r2SCAN+rVV10 shifted to the HSE06 gap run on C14H16N2O6S2 (P21/c) finished: principal refractive index at 589 nm (53° from a) = 1.68, index of refraction along b at a wavelength of 589 nm = 1.83, refractive index at 28° from [001] at a wavelength of 589 nm = 1.84
r2SCAN shifted to the HSE06 gap run on Sr2Cu2TeSeF2 (P4mm, tetragonal) finished: n⊥c (λ = 589 nm) = 2.66, refractive index for 589 nm light polarised parallel to the c-axis = 2.44
r2SCAN+rVV10 shifted to the HSE06 gap run on dichloroquinacridone (C20H10Cl2N2O2) (P-1, triclinic) finished: principal refractive index at 589 nm (29° from a) = 1.61, refractive index at 20° from [001] at a wavelength of 589 nm = 2.71, index of refraction at 589 nm along a principal axis tilted 37° from b = 3.05
r2SCAN+rVV10 shifted to the HSE06 gap run on C9H7BN10 (P-1, triclinic) finished: principal refractive index at 589 nm (25° from a) = 1.87, index of refraction at 589 nm along a principal axis tilted 19° from b = 1.93, refractive index at 31° from [001] at a wavelength of 589 nm = 2.06
r2SCAN+rVV10 shifted to the HSE06 gap run on CaLaAuTe3 (P21/m, monoclinic) finished: index of refraction along b at a wavelength of 589 nm = 3.47, refractive index at 22° from [001] at a wavelength of 589 nm = 3.48, principal refractive index at 589 nm (10° from a) = 3.80
r2SCAN+rVV10 shifted to the HSE06 gap run on C10H6CoN6NaO8 (P-1, triclinic) finished: index of refraction at 589 nm along a principal axis tilted 41° from b = 1.75, principal refractive index at 589 nm (44° from a) = 1.93, refractive index at 42° from [001] at a wavelength of 589 nm = 2.11
r2SCAN shifted to the HSE06 gap run on CaFeZn2H8 (P-3, trigonal) finished: n⊥c (λ = 589 nm) = 2.30, refractive index for 589 nm light polarised parallel to the c-axis = 2.29
r2SCAN+rVV10 shifted to the HSE06 gap run on C6H11NO4 (C2, monoclinic) finished: index of refraction at 589 nm for light polarized perpendicular to the ab-plane = 1.56, index of refraction along b at a wavelength of 589 nm = 1.59, refractive index for 589 nm light polarised parallel to the a-axis = 1.63
r2SCAN+rVV10 shifted to the HSE06 gap run on CsKAgP (P21/m, monoclinic) finished: principal refractive index at 589 nm (35° from a) = 2.55, refractive index at 52° from [001] at a wavelength of 589 nm = 3.08, index of refraction along b at a wavelength of 589 nm = 3.84
r2SCAN+rVV10 shifted to the HSE06 gap run on Cs4SrSn3Se9 (R3) finished: n⊥c (λ = 589 nm) = 2.48, refractive index for 589 nm light polarised parallel to the c-axis = 2.42
r2SCAN+rVV10 shifted to the HSE06 gap run on C28H30O2S2 (P-1, triclinic) finished: index of refraction at 589 nm along a principal axis tilted 31° from b = 1.61, refractive index at 36° from [001] at a wavelength of 589 nm = 2.04, principal refractive index at 589 nm (54° from a) = 2.39
r2SCAN+rVV10 shifted to the HSE06 gap run on Sr2AgP (R-3m) finished: n⊥c (λ = 589 nm) = 4.05, refractive index for 589 nm light polarised parallel to the c-axis = 3.94
r2SCAN shifted to the HSE06 gap run on zirconium diphosphate (ZrP2O7) (Pnnm, orthorhombic) finished: refractive index for 589 nm light polarised parallel to the a-axis = 1.60, index of refraction along b at a wavelength of 589 nm = 1.61, refractive index for 589 nm light polarised parallel to the c-axis = 1.62
r2SCAN shifted to the HSE06 gap run on FeMo3S4 (P-1) finished: index of refraction at 589 nm along a principal axis tilted 37° from b = 3.41, refractive index at 21° from [001] at a wavelength of 589 nm = 4.13, principal refractive index at 589 nm (16° from a) = 4.35
r2SCAN shifted to the HSE06 gap run on Ba3In2MoO9 (Immm, orthorhombic) finished: refractive index for 589 nm light polarised parallel to the a-axis = 2.23, index of refraction along b at a wavelength of 589 nm = 2.24, refractive index for 589 nm light polarised parallel to the c-axis = 2.23
r2SCAN shifted to the HSE06 gap run on Cs2Sb2B2O7 (P-3m1, trigonal) finished: n⊥c (λ = 589 nm) = 1.98, refractive index for 589 nm light polarised parallel to the c-axis = 1.83
r2SCAN+U+rVV10 shifted to the HSE06 gap run on Fe3IBr7 (P1, triclinic) finished: refractive index for 589 nm light polarised parallel to the a-axis = 2.65, index of refraction at 589 nm along a principal axis tilted 16° from b = 2.96, refractive index at 45° from [001] at a wavelength of 589 nm = 3.03
r2SCAN shifted to the HSE06 gap run on KCuAsO4 (I-4, tetragonal) finished: n⊥c (λ = 589 nm) = 1.75, refractive index for 589 nm light polarised parallel to the c-axis = 1.66
r2SCAN+U shifted to the HSE06 gap run on KFe2(PO4)2 (P21/c) finished: refractive index for 589 nm light polarised parallel to the a-axis = 1.82, index of refraction along b at a wavelength of 589 nm = 1.84, index of refraction at 589 nm for light polarized perpendicular to the ab-plane = 1.84
r2SCAN+rVV10 shifted to the HSE06 gap run on KScGeS4 (P21/m, monoclinic) finished: n(589 nm) nearly ⊥ ab = 2.31, index of refraction along b at a wavelength of 589 nm = 2.37, principal refractive index at 589 nm (9° from a) = 2.49
r2SCAN shifted to the HSE06 gap with spin–orbit coupling run on Bi2In4S9 (P-3c1, trigonal) finished: n⊥c (λ = 589 nm) = 3.82, refractive index for 589 nm light polarised parallel to the c-axis = 3.93
r2SCAN shifted to the HSE06 gap run on MgH2P2O7 (C2/c, monoclinic) finished: principal refractive index at 589 nm (46° from a) = 1.56, refractive index at 35° from [001] at a wavelength of 589 nm = 1.56, index of refraction along b at a wavelength of 589 nm = 1.63
r2SCAN+rVV10 shifted to the HSE06 gap run on AuO (C2/m) finished: index of refraction along b at a wavelength of 589 nm = 2.01, refractive index for 589 nm light polarised parallel to the a-axis = 2.40, index of refraction at 589 nm for light polarized perpendicular to the ab-plane = 3.44
r2SCAN shifted to the HSE06 gap run on SrPtF6 (P-31c, trigonal) finished: n⊥c (λ = 589 nm) = 1.58, refractive index for 589 nm light polarised parallel to the c-axis = 1.60
r2SCAN shifted to the HSE06 gap run on Li2ScPuSe4 (P2/m, monoclinic) finished: refractive index nearly perpendicular to (100) at a wavelength of 589 nm = 2.63, refractive index at 7° from [001] at a wavelength of 589 nm = 2.98, index of refraction along b at a wavelength of 589 nm = 3.10
r2SCAN+U shifted to the HSE06 gap run on Mg(VO)2(PO4)2·4H2O (I4/m, tetragonal) finished: n⊥c (λ = 589 nm) = 1.63, refractive index for 589 nm light polarised parallel to the c-axis = 1.76
r2SCAN+rVV10 shifted to the HSE06 gap run on H10B2N2 (Pc) finished: refractive index at 54° from [001] at a wavelength of 589 nm = 1.57, index of refraction along b at a wavelength of 589 nm = 1.61, principal refractive index at 589 nm (23° from a) = 1.62
r2SCAN+rVV10 shifted to the HSE06 gap run on C4H12CuN2O4 (P21/c, monoclinic) finished: refractive index at 12° from [001] at a wavelength of 589 nm = 1.53, index of refraction along b at a wavelength of 589 nm = 1.64, principal refractive index at 589 nm (28° from a) = 1.65
r2SCAN+U+rVV10 shifted to the HSE06 gap run on V3SeCl7 (Cm, monoclinic) finished: refractive index at 43° from [001] at a wavelength of 589 nm = 2.14, principal refractive index at 589 nm (44° from a) = 2.33, index of refraction along b at a wavelength of 589 nm = 2.51
r2SCAN shifted to the HSE06 gap run on LiHo3Ge2O8F2 (C2/c) finished: principal refractive index at 589 nm (17° from a) = 1.78, index of refraction along b at a wavelength of 589 nm = 1.80, refractive index at 23° from [001] at a wavelength of 589 nm = 1.81
r2SCAN shifted to the HSE06 gap run on Ba2BiAlO6 (R-3m, rhombohedral) finished: n⊥c (λ = 589 nm) = 2.10, refractive index for 589 nm light polarised parallel to the c-axis = 2.11
r2SCAN+rVV10 shifted to the HSE06 gap run on Na2CdGeSe4 (C2, monoclinic) finished: index of refraction along b at a wavelength of 589 nm = 2.47, refractive index for 589 nm light polarised parallel to the a-axis = 2.53, index of refraction at 589 nm for light polarized perpendicular to the ab-plane = 2.68